Simulation summary

Crystal; Symmetry; Case; Theory; Result
orthorhombic Y₄CN; Imma; -; r²SCAN; total magnetic moment per atom 0.00 μB per atom
FeB-type HfSi; -; neutral vacancy on the hafnium sublattice (V_{Hf}); r²SCAN; total magnetic moment change ΔM upon vacancy formation 0.00 μB